Computed values

| formula | space group | system | functional | remark | result |
|---|---|---|---|---|---|
| SiC | P6$_{3}$mc, hexagonal | S substituting for C at the 30° C-core basal Shockley partial, 4H polytype, Burgers vector 1/3⟨1-100⟩, line along ⟨11-20⟩, glide plane (0001), core structure: glide set, with its core atoms paired along the line, one defect per 12.3 Å of line | r2SCAN meta-GGA | this method missed its lab check in Si | binding energy to the dislocation (positive = attractive) at a Fermi level 0.44 eV above the VBM 1.02 eV; binding energy to the dislocation (positive = attractive) at a Fermi level 1.85 eV above the VBM 3.34 eV |
| Mo | Im-3m, cubic | substitutional Au on the Mo site at the 1/2⟨111⟩ 71° mixed dislocation, Burgers vector 1/2⟨111⟩, line along ⟨111⟩, glide plane (110), one defect per 8.1 Å of line | r²SCAN on PBEsol geometries | this method missed its lab check in other metals | E$_{b}$ to the dislocation, positive if attractive 1.05 eV |
| Ta | Im-3m, cubic | 1/2⟨111⟩ screw dislocation with an B interstitial, Burgers vector 1/2⟨111⟩, line along ⟨111⟩, one defect per 8.5 Å of line | RPBE on PBEsol geometries | the same calculation in r2SCAN missed its lab check | E$_{b}$ to the dislocation, positive if attractive 0.65 eV |
| Si | Fd-3m, cubic | Pt dopant on the Si lattice site at the Shockley partial with 30° between its line and Burgers vector, Burgers vector 1/6⟨112⟩, line along ⟨110⟩, glide plane (111), core structure: glide set, with its core atoms paired along the line, one defect per 15.4 Å of line | HSE06 on r²SCAN geometries | the same calculation in r2SCAN missed its lab check | dislocation binding energy of the defect with charge 0, positive if attractive 1.16 eV; dislocation binding energy of the defect with charge -1, positive if attractive 1.31 eV |
| Cu | Fm-3m | W on Cu's site at the 1/2⟨110⟩ edge dislocation, Burgers vector 1/2⟨110⟩, line along ⟨112⟩, glide plane (111), one defect per 8.7 Å of line | DFT (PBEsol) | the same calculation in r2SCAN missed its lab check | E$_{b}$ to the dislocation, positive if attractive 0.18 eV |
| GaAs | F-43m | S on As's site at the As core of the perfect 60° dislocation, Burgers vector 1/2⟨110⟩, line along ⟨110⟩, glide plane (111), core structure: glide set, with a 5/7 ring and a single period, one defect per 16.0 Å of line | dielectric-dependent r²SCAN hybrid on r²SCAN geometries | the same calculation in r2SCAN missed its lab check in Si; includes the potential of a charged line, which depends on the cell | dislocation binding energy of the defect with charge +1, positive if attractive 0.60 eV |
| W | Im-3m, cubic | W-site Al impurity at the screw dislocation (b = 1/2⟨111⟩), Burgers vector 1/2⟨111⟩, line along ⟨111⟩, one defect per 8.2 Å of line | r²SCAN on PBEsol geometries | this method missed its lab check | E$_{b}$ to the dislocation, positive if attractive 0.53 eV |
| GaN | P6$_{3}$mc, hexagonal | Li interstitial at the c-type screw TD, Burgers vector [0001], line along [0001], lowest core structure found, one defect per 10.4 Å of line | dielectric-dependent r²SCAN hybrid on r²SCAN geometries | the same calculation in r2SCAN missed its lab check in Si | dislocation binding energy of the defect with charge +1, positive if attractive 1.13 eV |
| Ir | Fm-3m, cubic | fluorine interstitial at an edge dislocation with Burgers vector b = 1/2⟨110⟩, Burgers vector 1/2⟨110⟩, line along ⟨112⟩, glide plane (111), one defect per 9.4 Å of line | DFT (PBEsol) | the same calculation in r2SCAN missed its lab check in other metals | E$_{b}$ to the dislocation, positive if attractive 3.79 eV |
| Ge | Fd-3m | interstitial Ge at the 90° Shockley partial, Burgers vector 1/6⟨112⟩, line along ⟨110⟩, glide plane (111), core structure: glide set, with the double-period reconstruction, one defect per 16.1 Å of line | dielectric-dependent r²SCAN hybrid on r²SCAN geometries | the same calculation in r2SCAN missed its lab check in Si; an electronic state is unsure | dislocation binding energy of the defect with charge 0, positive if attractive 2.23 eV |
| Ru | P6$_{3}$/mmc, hexagonal | B interstitial at a prismatic ⟨a⟩ edge dislocation, Burgers vector 1/3⟨11-20⟩, line along [0001], glide plane (1-100), one defect per 8.5 Å of line | RPBE on PBEsol geometries | the same calculation in r2SCAN missed its lab check in other metals | E$_{b}$ to the dislocation, positive if attractive 1.90 eV |